Within PET-MAD-S 1.6+D3(BJ) (machine-learned potential), Ga$_3$Al$_4$Sb$_7$ in R3m, rhombohedral is found to have a V/N of 29 A^3/atom. CsBe$_4$As$_3$ in P4/mmm, tetragonal was studied in PET-OMAD-S (machine-learned potential), where its V/N equals 18 A^3/atom. MgCdInBi in Pmmm, orthorhombic (uniaxial [001] strain of -1.6%) was studied in MACE-MPA-0 (machine-learned potential) (remark: doubtful: it relaxed to a cell whose proportions differ from the given one's by over 8%), where its V/N equals 26 A^3/atom. BiAlSb$_2$S$_6$ in R3m, rhombohedral was studied in HSE06+D3(BJ), where its V/N equals 22 A^3/atom.